Simulation summary

Formula, Case, Theory, Remark, Ground-state intrinsic atomic orbital (IAO) charge on the nitrogen atom [e]
amorphous HfO2 on an amorphous In3GaZn2O8 substrate, added N atom (bonded to 2 O at 1.23 to 1.26 Å with an angle of 115°; 1.5 Å into the amorphous In3GaZn2O8 from the interface) at N on O's site with added H (charge +6; 1.2 Å into the amorphous In3GaZn2O8 from the interface) in a stack, DFT-HSE06, one small model of the interface; includes a wider rearrangement of the stack; atoms move off their sites, 0.31